DFT results

AM05 run on rutile TiO2 in P42/mnm, +1% biaxial strain in the (001) plane finished: energy relative to the unstrained structure = 1.996 meV per atom, avg. in-plane stress (+ = tension) = 3.426 GPa
PET-MAD-S 1.6 (machine-learned potential) run on ZnSiSb2 in P3m1, trigonal finished: atomic volume = 28 Å3/atom
r²SCAN run on Hf3ZrO8 in C222, orthorhombic finished: calculated bandgap energy = 4.8 eV
PBE+D3(BJ) run on NbSeTe in P3m1, trigonal finished: formation energy from the elements = -0.6 eV/atom
GGA-PBEsol run on MoReTe4, two-dimensional crystal (remark: doubtful: it includes the strain energy of another functional's geometry) finished: formation energy from the elements = -0.1 eV/atom
PET-OMAD-S (machine-learned potential) run on Sn3GeSi2N8 in Imm2, -2.4% biaxial strain in the (010) plane finished: atomic volume = 11 Å3/atom
PBE+D3(BJ) run on SnHfSe4 in P2/m, monoclinic finished: atomic volume = 25 Å3/atom
GGA-PBEsol run on InScN2 in R-3m, rhombohedral finished: lowest zone-center optical phonon frequency (negative if imaginary) = 133.3 cm^-1, average electronic part of the relative permittivity = 9.110